DFT results

We ran HSE06 on r2SCAN geometries on a Zn atom (bonded to 5 O at 1.96 to 2.16 Å) in a-InGaZnO4 (low density, 5.24 g/cc) (defect-free, quenched sample 2) (remark: such values missed their lab check; a learned potential made the glass) and found that its ⁶⁷Zn NQCC (C_Q) is 12.5 MHz.